DFT results

Formula, System, Theory, Remark, Segregation energy from the film's middle (negative if favorable) [eV per Ti]
vacuum-separated HfO₂ (100) slab containing 6 cation planes and constructed from the non-centrosymmetric orthorhombic structure (space group Pca2_1), "polar axis c, 1×2 cell, bare, doped with 1 Ti for Hf per 51 Å² cell, dopants in the second cation layer", r²SCAN on r²SCAN+rVV10 geometries, the same calculation in r2SCAN+rVV10 missed its lab check; the doped film is only metastable with the dopants in the middle, -0.104